Simulation summary

MgPdIn (I4mm, No. 107) by r²SCAN → elastic stiffness C11 117 GPa, elastic stiffness C12 89.4 GPa, elastic stiffness C13 68.9 GPa, elastic stiffness C33 116 GPa, elastic stiffness C44 61.8 GPa, elastic stiffness C66 53.1 GPa
MgV4O4(PO4)4 (P-1) by r2SCAN+U → elastic stiffness C44 86.7 GPa, elastic stiffness C55 61.5 GPa, elastic stiffness C66 77.9 GPa, elastic stiffness C14 -12.6 GPa, elastic stiffness C15 20.0 GPa, elastic stiffness C16 -3.8 GPa
Fr₂AgAlF₆ (Fm3̄m, No. 225) by r²SCAN → elastic stiffness C11 51.5 GPa, elastic stiffness C12 49.9 GPa, elastic stiffness C44 19.8 GPa
K₄Au₆S₅ (P6̄2c, No. 190) by r2SCAN+rVV10 → elastic stiffness C11 37.3 GPa, elastic stiffness C12 21.4 GPa, elastic stiffness C13 22.1 GPa, elastic stiffness C33 37.7 GPa, elastic stiffness C44 12.3 GPa